DFT results

crystal  space group  method  remark  top zone-centre optical mode [cm⁻¹]
Ba2Cu2S3  C2/m, no. 12  r²SCAN+rVV10  without LO-TO splitting  323
SnTeSe  C2/m, no. 12  r²SCAN+rVV10  without LO-TO splitting  219
RbZnMoF6  Imma, no. 74  r²SCAN+U  has imaginary modes; without LO-TO splitting  565
Sr6Ta2O11  P1, no. 1  r2SCAN  without LO-TO splitting  797
Y2AgO4  I4/mmm, no. 139  r2SCAN  has imaginary modes; without LO-TO splitting  729
Sr5Mn5O13  P4/m  r²SCAN+U  without LO-TO splitting  685
BaGe2O2N2  Pbcn, no. 60  r2SCAN  has imaginary modes; without LO-TO splitting  871
Ba2Cu(BO3)2  C2/m, no. 12  r2SCAN  without LO-TO splitting  1304
MoZn7  Fm-3m, no. 225  r2SCAN  without LO-TO splitting  244
CoAsS  Pmn21  r2SCAN  without LO-TO splitting  390
Ba2Nb15O32  R-3, no. 148  r2SCAN  without LO-TO splitting  784
Sr2MgHfS5  Cmc21  r2SCAN  without LO-TO splitting  433
BaAg2CuV2O8  P-1, no. 2  r2SCAN  without LO-TO splitting  915
CuInHfSe2S  Cmcm  r2SCAN  without LO-TO splitting  322
LaAg(CO3)2  C2/c, no. 15  r2SCAN  without LO-TO splitting  1521
Ga2GeTe4  I-4, no. 82  r²SCAN+rVV10  without LO-TO splitting  205
MgScMoO4  Imma  r²SCAN+U  without LO-TO splitting  629
AgRhSe2  P63/mmc, no. 194  r2SCAN  has imaginary modes; without LO-TO splitting  273
Cs2KAl3F12  R-3m  r2SCAN  without LO-TO splitting  700
CsTh2(PO4)3  C2/c, no. 15  r2SCAN  without LO-TO splitting  1138
FeScF6  R-3, no. 148  r²SCAN+U  without LO-TO splitting  637
Ag2SnTeS2  Imm2, no. 44  r²SCAN+rVV10  without LO-TO splitting  351
SrMn(SeO4)2  R-3, no. 148  r²SCAN+U  without LO-TO splitting  895
SrP2O6  P21/c, no. 14  r2SCAN  without LO-TO splitting  1352